ScAlCTe (R3m), neutral missing Sc atom, 28-atom supercell, referenced to the pure elements by PBEsol -> defect formation enthalpy ΔH_f 6.0 eV